Computed values

r²SCAN+rVV10 predicts that parallel-stacked bilayer WS2 along the AbA BcB → AbA CaC sliding path (biaxial strain ε = +4%, site order: bottom to top, uppercase = anion) (remark: this method missed its lab check) has a shear domain wall width (Frenkel-Kontorova model) of 3.91 nm.
ωB97M-V//ωB97X-D3(BJ) predicts that the gas-phase dissociative ionization e⁻ + SiH3(hfac) → SiH2(hfac) + H⁺ + 2 e⁻ (hfac: hexafluoroacetylacetonato) (remark: not checked against measurements) has a reaction threshold energy from thermochemistry at 0 K of 15.14 eV.
r2SCAN gives Mg on C's site next to N on C's site in C (space group Fd-3m) (charge +1, C3v symmetry, atom: the defect's N, with 3 C and 1 Mg as neighbours) an Einstein frequency along the stiffest axis (all other atoms fixed) of 971 1/cm, a second-highest vibrational wavenumber from the single-atom partial Hessian (all other atoms frozen) of 897 1/cm and an Einstein wavenumber along the softest principal axis (all other atoms fixed) of 892 1/cm.
rev-vdW-DF2 gives an ordered monolayer of the sulfonic acid C12H26O3S (R-SO3H → RSO3* + H*, R = dodecyl, H* on a surface anion) on bare α-Al2O3(0001) slab (remark: this kind of calculation missed its lab check) a coverage Γ of lowest E per molecule (tested at 2.56, 3.41 and 5.11) of 3.41 molecules/nm².
r²SCAN+SOC + a Boltzmann size-effect model predicts that B2 IrAl (single-crystalline, specularity parameter p = 0, average over crystal orientations) (remark: not checked against measurements; its bulk resistivity comes from a calculation that missed its lab check) has a film resistivity ρ at t = 5 nm, T = 295 K of 27.0 μΩ cm, a film resistivity ρ at t = 10 nm, T = 295 K of 17.5 μΩ cm, a film resistivity ρ at t = 20 nm, T = 295 K of 12.0 μΩ cm and a film resistivity ρ at t = 50 nm, T = 295 K of 7.89 μΩ cm.
ωB97M-V//ωB97X-D3(BJ) predicts that the gas-phase dissociation AlMe2(NEt2)⁺ → AlMe2 + NEt2⁺ (rearranged) (remark: not checked against measurements) has a D(0 K) of 1.77 eV.
r²SCAN+rVV10 gives the etch step (*N)2(*NH)SiF + HF(g) + NH3(g) → (*N)2SiF2···*NH2 + NH3(g) (HF adding across the Si-N back bond (to *NH), with NH3 as the proton's relay) on β-Si3N4(0001) with surface densities of 6.0 NH2/nm² and 6.0 NH/nm² (simulation cell with a 1.50 nm² cross-section parallel to the surface) a r(Si–F) for the newly formed bond, product of 1.70 Å and a r(N–H) for the newly formed bond, product of 1.05 Å.
vdW-DF2 predicts that benzene adsorbed on bare W(110) (coverage 0.88 per nm², intact) has a closest bonding distance of adsorbate C to surface W of 2.33 Å.
HSE06 on r²SCAN geometries gives an In atom (neighbours O at 2.08, 2.19, 2.21, 2.22, 2.30 and 2.33 Å; nearest metal Ga at 2.96 Å; 6.39 Å from the defect) at an O vacancy holding one H (charge 0; as H on metal; the missing O was bonded to 1 In and 3 Zn; nearest metals Zn at 1.7 Å, Zn at 1.9 Å, Zn at 2.6 Å, In at 2.7 Å and Ga at 3.2 Å) in amorphous InGaZnO4 (remark: not checked against measurements; a learned potential made the glass; this method's Ga and In couplings were 30 to 70% too small in two measured radicals; the isotropic part lacks core polarization; this form is never the stable one in HSE06) an a_iso(¹¹⁵In) of 24.3 MHz, a ¹¹⁵In HFCC (smallest-magnitude principal component) of 23.8 MHz, an intermediate-magnitude principal value of the ¹¹⁵In hyperfine tensor of 23.8 MHz and a ¹¹⁵In A-tensor principal value (largest by absolute value) of 25.2 MHz.
HSE06 ΔSCF on r²SCAN+rVV10 geometries gives a C atom (in a molecule with no bond to the surface; bonded to 2 H, N and C; one of 4 alike) of intact adsorbed Zr(NEtMe)4 on a-SiO2 (4.1 OH/nm²) (adsorbed at an areal density of 0.69/nm²) (remark: not checked against measurements; one small patch, and a learned potential made the glass; the surface is metastable, as it has a lower form; at best metastable, as a reacted form is lower) a core-level C 1s binding-energy shift (relative to C bonded to 2 H, N and C in gaseous Zr(NEtMe)4) of 0.13 eV.
RPBE//r²SCAN+rVV10 predicts that the reaction Ba* + 2 F* + SiI4(g) → Ba vacancy + BaFI(g) + SiFI3(g) at a top Ba atom (originally bonded to 7 F) on BaF2(111) facet (simulation cell with a 1.48 nm² cross-section parallel to the surface) (remark: r2SCAN+rVV10 missed its lab check on which materials etch) has an overall reaction energy, normalised to the number of atoms removed of 3.47 eV.
r²SCAN-D4//ωB97X-D3(BJ) predicts that the gas-phase dissociative electron attachment e⁻ + HfEtCl3 → HfEtCl2⁻ + Cl (remark: not checked against measurements) has a reaction threshold energy from thermochemistry at 0 K of 4.60 eV.
HSE06 predicts that an O vacancy near the interface of amorphous HfO2 on amorphous InGa3Zn2O8 (2.0 Å into the amorphous HfO2 from interface 1, at a site bonded to 3 Hf + 1 Zn, Fermi level at the VBM of amorphous InGa3Zn2O8, against O2 molecules) (remark: one site in one model; includes a wider rearrangement of the stack; a lower structure may be missing; not checked against measurements) has a formation energy, charge state +2 of -3.66 eV.
ωB97X-D3(BJ) predicts that the transition state of the gas-phase reaction HfCpCl3 + Si(OOH)(OSiH3)3 → Hf(OOSi(OSiH3)3)CpCl2 + HCl (singlet path; second reactant: a molecular model of a hydroperoxide; surface modeled: silica) (remark: another of the model's groups binds in the highest saddle, which may lie too low) has an absolute value of the imaginary frequency of 355 1/cm, a Hf–O bond length (additional bond between the reactants) of 2.20 Å, a Mayer bond order of the additional Hf–O bond between the two reactants of 0.33 and a Hirshfeld group charge Q of the atoms originating from the first reactant of 0.05 e.
RPBE predicts that a perfect crystal of bcc Mo (pulled normal to (112) at 0 K with the lateral lattice held and no shear, in its smallest cell, which allows no slip) (remark: not checked against measurements) has an ideal tensile strength (maximum normal stress) of 39.7 GPa.
HSE06-D3//r²SCAN+rVV10 predicts that HBr adsorption on Si(100)-2×1 with a single Cl on each atom of every dimer (molecular adsorption, coverage 0.85 nm⁻²) (remark: not checked against measurements) has an E_slab+ads − E_slab − E_ads,free of -0.19 eV.
B3LYP-D4/C-PCM with no outer waters predicts that NH3OH⁺ dissolved in water (singlet, protonated at O on N and amine N; ligand, in any protonation state: hydroxylamine) has a distance from the most positive H to its bonded O atom of 0.978 Å and a ZPE of 142.6 kJ/mol.
PBE0-D3(BJ)/SMD//B3LYP-D4 with no outer waters predicts that the reaction [Ru(H2O)6]³⁺ + C2H3N3 ⇌ [Ru(C2H3N3)(H2O)5]³⁺ + H2O in aqueous solution (ligand, in any protonation state: 1,2,3-triazole) (remark: the same calculation in ωB97M-V/SMD missed its lab check; the method's mean absolute error on like measurements is 8.8 log units) has a decadic logarithm of the complexation constant at 25 °C of 10.0.
scalar-relativistic r²SCAN gives an isolated pair of neutral Be and Ru atoms (lowest electronic state found, head-on collision, by centre-of-mass energy) (remark: not checked against measurements) a closest-approach distance at 1000 eV of 0.3546 Å and a closest-approach distance at 3000 eV of 0.2156 Å.
ωB97M-V//ωB97X-D3(BJ) predicts that Cl atom loss from gaseous Mg(SiH3)Cl to form Mg(SiH3) (remark: not checked against measurements) has a ΔE_diss(0 K) of 4.90 eV.
DD-PBE0 on r²SCAN geometries predicts that Zn_i in amorphous InGaZnO4 (+2 charge state, Fermi level at the middle of the gap, averaged over supercells using the most stable site in each) (remark: not checked against measurements; a learned potential made the glass) has an incorporation energy relative to an isolated Zn atom of -4.30 eV.
RPBE//rev-vdW-DF2 gives MoO(OH) adsorbed on the Si-terminated (112) surface of tetragonal MoSi2 (remark: the same calculation in rev-vdW-DF2 missed its lab check; some starts fell apart, so it may be short-lived) a formation energy with Mo(s), H2O(g) and H2(g) as reference states of -1.27 eV.
optB88-vdW//rev-vdW-DF2 predicts that Mo(NH3)F* → Mo(NH2)(HF)* on the Mo/N-terminated β-Mo2N(001) surface (remark: the same calculation in rev-vdW-DF2 missed its lab check; probably too high; no saddle, and the path may rise further) has a proposed-path barrier height above the adsorbed initial state of 1.79 eV.
HSE06 + one-dimensional multiphonon theory gives the complex formed by a H interstitial defect and a vacant O site (H_i–Va_O) in O1 Zn1 (spin magnetic moments of 1 and 0 μB in charge states +2 and +1, respectively, metastable in charge state +1) (remark: one charge is never the lowest (negative U); the pair isn't bound at some charges; near or past the s-wave limit, so it only shows fast capture; such values missed their lab check badly, and real capture can be far faster) an electron-capture cross section of the +2 charge state at 300 K, direct multiphonon process of 2.8e-13 cm², an electron-capture cross section of the +2 charge state at 150 K, direct multiphonon process of 1.7e-13 cm², an electron-capture cross section of the +2 charge state at 450 K, direct multiphonon process of 4e-13 cm², a Cn (300 K, direct multiphonon capture, defect charge q = +2 before capture) of 6.6e-06 cm³/s and an apparent activation energy for thermally activated electron capture, from σn(T) near 300 K, capture at charge +2 of 0.02 eV.
r²SCAN + transition-state theory with r²SCAN vibrations predicts that interstitial Rh (Rh_i) in Rh1 Si1 (space group Pnma) (remark: this method missed its lab check on diffusion in compounds; a lower path may exist) has a base-10 logarithm of the c-axis defect diffusivity in cm²/s at 300 °C of -17.8.
LAK on r²SCAN geometries gives an O atom (bonded to 1 In, 1 Ga and 1 Zn at 1.83 to 2.10 Å) in non-crystalline In–Ga–Zn oxide with [In]:[Ga]:[Zn] = 2:2:1 (undefected host, quenched structure no. 2) (remark: such values missed their lab check; a learned potential made the glass) a nuclear quadrupole coupling constant C_Q of ¹⁷O of 3.48 MHz.
ωB97M(2)//PBE0-D3(BJ) gives the gas-phase reaction BCl2(OiPr) → BHCl2 + Me2CO (remark: not checked against measurements) a Δ‡H at 298 K (one step) of 211.2 kJ/mol.
LAK + Boltzmann transport with a constant mean free path gives SrAuCd (space group Pnma) (r2SCAN structure, axes b < a < c) (remark: the same calculation in r2SCAN missed its lab check) a 1/(e·abs(mean RH)) at 295 K of 6.32 ×10²² cm⁻³ and a Hall mobility at 295 K normalized to a 1 nm mean free path of 0.519 cm²/Vs.
LDA on r²SCAN+rVV10 geometries predicts that a freestanding (111)-oriented ZrO2 thin film 5 cation layers thick, cut from the ferroelectric orthorhombic Pca2_1 phase (polar axis c, with 1 × (O²⁻ added on the positive face and O²⁻ taken off on the negative face) per 46 Å² cell) (remark: not checked against measurements; includes the effect of the field from its faces' net charge) has a surface excess energy per unit area relative to the parent crystal, averaged over both sides of 1.496 J m⁻², a relative energy ΔE referenced to monoclinic P21/c bulk of 467.2 meV per cation and a surface charge-pair formation energy E_f with respect to the clean film (per pair, negative when favoured) of -0.219 eV.
rev-vdW-DF2//r²SCAN+rVV10 predicts that OH over fluorinated c-Y2O3(111) (bixbyite, 3.1 F_br per nm²) (molecular adsorption, coverage 0.52 nm⁻²) (remark: not checked against measurements; the gap nearly closes, so it's sensitive to the cell and method; a bond of the surface opens) has an E_slab+ads − E_slab − E_ads,free of -2.15 eV.
HSE06 ΔSCF on r²SCAN+rVV10 geometries predicts that a Cl atom (bonded to Mo, and to Hf of the surface; Cl-Mo 2.77 Å, Cl-surface Hf 2.56 Å) of intact adsorbed MoOCl4 on hydroxylated m-HfO2(-111) slab with 2.3 singly coordinated and 2.3 bridge-bonded OH groups per nm² of surface (adsorbed at an areal density of 0.76/nm²) (remark: not checked against measurements; partly dissociated, with a bond stretched by over 18%; a bond of the surface opens) has a Cl 2p3/2 CLS vs. Mo-bonded Cl in gas-phase MoOCl4 of -2.40 eV.
r2SCAN gives nitrogen substituting for oxygen in amorphous indium zinc oxide with In:Zn = 1:3 (O site with original O–Zn bond lengths of 1.92, 1.96, 1.99 and 2.02 Å, EF at the CBM, referenced to ½N2 and ½O2) (remark: a learned potential made the glass; not checked against measurements, and a related check on crystals missed; one site in one model; in a larger cell the conduction band may take its electrons) a formation energy of the defect in the -1 charge state of 4.55 eV.